Calculated properties

Task: estimate the PBEsol result for K3Nb2BiO9 [P-3m1].
Answer: εs 129.5

Task: estimate the r2SCAN+D3(BJ)-ATM result for Bi2O2S [Pnnm].
Answer: εs 221.0

Task: estimate the BLYP+D3(BJ) result for Na2CsNbO4 [I-42m].
Answer: εs 6.3

Task: estimate the r²SCAN result for Ba3Sc4O9 [R-3].
Answer: εs 25.6